Computed values

[Ir(H₂O)₆]³⁺ + NO₃⁻ ⇌ [Ir(NO₃)(H₂O)₅]²⁺ + H₂O in water, ligand, in any protonation state: nitrate by ωB97M-V/SMD//B3LYP-D4 with no outer waters (remark: this method missed its lab check; the method's mean absolute error on like measurements is 8.1 log units) -> lg K for complex formation at 25 °C 5.5, standard free energy of reaction (ΔG°_r, 25 °C) -31.4 kJ mol⁻¹
rutile TiO2 (space group P42/mnm), interstitial H, charge 0, spin 1/2, about C1 symmetry, nucleus: Ti with 6 O at 1.90 to 2.01 Å, 3.56 Å from the atom with the most spin by r²SCAN on HSE06 geometries (remark: hardly checked against measurements for such a metal; the orbital term is left out, and may be large; in a test radical the isotropic part was over 25% off the all-electron value) -> titanium-47 axial hyperfine parameter b, defined by A∥ = a + 2b -0.51 MHz